First-principles data

[r2SCAN] InGaZnO4 (amorphous, low density, 5.53 g/cm³), In atom (neighbours O at 2.04, 2.06, 2.11, 2.23 and 2.29 Å; nearest metal In at 3.19 Å; 2.81 Å from the defect) at interstitial H (charge 0; as H on metal; nearest metals In at 2.1 Å, In at 2.7 Å, In at 2.8 Å, Zn at 3.0 Å and In at 3.4 Å) (remark: a learned potential made the glass; this form is never the stable one in HSE06): site-projected s spin magnetisation (PAW sphere) = -0.002 electrons, p component of the local spin magnetization in the PAW sphere = -0.001 electrons, nd↑ − nd↓ in the atom's PAW sphere = 0.002 electrons